Simulation summary

## ordered CdS₀.₂₅Se₀.₅Te₀.₂₅ (I4̄2m, tetragonal)
r2SCAN results
energy of formation: -0.71 eV/atom

## Ca₂Sc₃O₆ (C2/m, monoclinic)
r2SCAN results
energy of formation: -3.47 eV/atom

## AcCuF₆ (R3̄m, rhombohedral)
r2SCAN results
remark: not the ground state
energy of formation: -3.13 eV/atom

## Al₂Ga₂NAs₃ (P3m1, trigonal)
HSE06 results
remark: doubtful: it includes the strain energy of another functional's geometry
energy of formation: -0.36 eV/atom

## WSnSe₄ (Cm, monoclinic)
HSE06 results
remark: doubtful: it includes the strain energy of another functional's geometry
energy of formation: -0.18 eV/atom

## ZrCdAl₂ (P4/mmm, tetragonal)
PBEsol results
energy of formation: -0.40 eV/atom

## Li2CaMgCl6 (R3)
PBEsol+D3(BJ) results
energy of formation: -2.16 eV/atom

## sodium hexafluorohafnate (P3̄1m, trigonal)
PBEsol results
remark: doubtful
energy of formation: -3.42 eV/atom